* tetragonal LuOBiS2 (P4/nmm), 2D sheet, 2 layers: HSE06@PBE conduction band minimum below the vacuum level 4.1 eV
* anatase-type zirconium dioxide, (110) surface, 4.2 Å film: PBEsol conduction band minimum below the vacuum level 2.5 eV; vs expt.: ZrO2 (phase not stated): electron affinity = 2.4 eV